DFT results

monoclinic Fe4SiP3 (Pm), no spin; DFT (r2SCAN); shear modulus: 155 GPa; Young's modulus: 378 GPa
orthorhombic ScCoP (Pnma); DFT (r2SCAN); shear modulus: 102.3 GPa; Young's modulus: 252 GPa
triclinic Sc2Hf5O13 (P1); DFT (r2SCAN); shear modulus: 91.1 GPa; Young's modulus: 241 GPa
orthorhombic MgWRu8 (Amm2); DFT (r2SCAN); shear modulus: 126 GPa; Young's modulus: 329 GPa
orthorhombic PrRh2B2 (Fddd), no spin; DFT (PBE); shear modulus: 45 GPa; Young's modulus: 123 GPa
tetragonal Cu2CdSnTe4 (I-42m); DFT (r2SCAN); shear modulus: 21 GPa; Young's modulus: 54 GPa
monoclinic AgAuTe (P21/c); r²SCAN+rVV10; shear modulus: 15.2 GPa; Young's modulus: 40.5 GPa
tetragonal Ni4BeGe (P4/mmm); DFT (r2SCAN); shear modulus: 103 GPa; Young's modulus: 266 GPa